Q: What does r²SCAN+rVV10 give for SiH3(NMe2) adsorbed on chlorinated monoclinic HfO2(-111), with 2.3 terminal Cl and 6.9 bridging Cl per nm² (coverage 0.76 per nm², intact) (remark: not checked against measurements)?
A: The electronic adsorption energy ΔE_ads, exothermic negative is -0.43 eV.

Task: estimate the r²SCAN+rVV10 result for N2 on α-cristobalite SiO2 (101) with 4.9 CH3 groups bonded to Si per square nanometre (coverage 0.61 per nm², intact) (remark: not checked against measurements).
Answer: electronic adsorption energy ΔE_ads, exothermic negative -0.10 eV

Task: estimate the r²SCAN+rVV10 result for AlEt3 adsorbed on hydroxylated α-Al2O3(0001), with 15.3 bridging OH per nm² (coverage 0.73 per nm², intact) (remark: not checked against measurements; counts from the monomer, though the vapour can be largely dimers).
Answer: electronic adsorption energy ΔE_ads, exothermic negative -1.82 eV

Task: estimate the HSE06-D3//r²SCAN+rVV10 result for HfCp2Me2 adsorbed on β-Si3N4(0001) with 6.0 NH2 and 6.0 NH per nm² (coverage 0.67 per nm², intact) (remark: not checked against measurements).
Answer: electronic adsorption energy ΔE_ads, exothermic negative -0.77 eV

Task: estimate the RPBE-D3//r²SCAN+rVV10 result for MoOCl4/Si(100)-(2×1)-Cl (one Cl bonded to each dimer atom) (coverage 0.85 per nm², intact) (remark: not checked against measurements; the gap nearly closes, so it's sensitive to the cell and method).
Answer: electronic adsorption energy ΔE_ads, exothermic negative -0.39 eV

Q: What does r²SCAN+rVV10 in VASP give for AlCl3 on O-terminated TiN(111), with 1 ML O in the next-layer N sites and 1/3 of the O atoms capped by H (coverage 1.08 per nm², intact) (remark: not checked against measurements; an idealized termination; counts from the monomer, though the vapour can be largely dimers)?
A: The electronic adsorption energy ΔE_ads, exothermic negative is -2.57 eV.

Task: estimate the r²SCAN+rVV10 result for atomic S adsorbed on bare NiSi(010), in the setting Pnma, whose b is the shortest axis (coverage 0.89 per nm²) (remark: not checked against measurements; the thin slab distorts; the surface is metastable, as it has a lower form; a bond of the surface opens).
Answer: electronic adsorption energy ΔE_ads, exothermic negative -5.24 eV

Q: What does vdW-DF2 give for HI adsorbed on Ru(0001)-(2×2)-O with 0.25 ML O in hcp hollows (coverage 0.99 per nm², intact) (remark: not checked against measurements; at best metastable, as a reacted form is lower in r2SCAN+rVV10)?
A: The electronic adsorption energy ΔE_ads, exothermic negative is -0.57 eV.